Simulation summary

With PBEsol, we obtain for Ni-site Zn (ZnNi) (next to 9 Ni and 3 Sn) in Ni5Sn (R32) (1/20 substitution) a lattice constant a of 4.444 Å, a lattice constant c of 12.51 Å, a mean distance from the doped site to its 12 nearest neighbours of 2.574 Å and a change in volume per atom of 1.080 %.
With PBEsol, we obtain for InBiO2 (R-3m) a density of states within about 0.2 eV of the Fermi level of 0.151 states/eV per atom and a mean Fermi velocity of 12.29 10⁵ m/s.
Calculations on the (100) surface of InGaS2 (P21/m) (12.7 Å film) with PBEsol yield a surface energy of 0.11 J/m².
Calculations on Sc-site Ca (CaSc) in ScAg2CoF7 (Imma) (1/4 substitution) with HSE06 (remark: not the ground state) yield a calculated widest gap near the Fermi level of 2.881 eV, a net spin moment of the cell of 13 μB and a largest spin moment on one atom of 2.946 μB.
With PBEsol, we obtain for Cs3Na5Te8 (Cm) (remark: doubtful: the cells may differ in a second way, such as a distortion that only some of them made, so their differences needn't come from the stated change) a mean electron effective mass of 0.35 electron masses.
Calculations on Fe4Pt3Pd (P-1) with HSE06 yield a calculated band gap of 0.00 eV.
With r2SCAN, we obtain for the neutral Cl vacancy (VCl) (next to 1 Mn) in NaTl2MnCl6 (I4/m) (supercell size: 30 atoms) a mean outward shift of the defect site's first shell of neighbours of 0.039 Å and a largest shift of a host atom of 0.580 Å.
With r2SCAN, we obtain for Ga2S2Te (Cc) a mean electron effective mass of 0.30 electron masses.
With r2SCAN, we obtain for a (110)-oriented surface of TiPtAu (I4mm) (slab thickness = 11.8 Å) a work function of 4.78 eV.
With r2SCAN, we obtain for Al substituting for Zn (6-fold site) in Cu2ZnO4 (R3m) (1 in 4) a density of states within about 0.4 eV of the Fermi level of 0.744 states/eV per atom.
With r2SCAN, we obtain for Sc2Ru3Ni (R-3m) a lattice constant a of 5.085 Å and a lattice constant c of 12.43 Å.
With LDA+U, we obtain for HgMnO3 (R-3) a largest spin moment on one atom of 2.835 μB.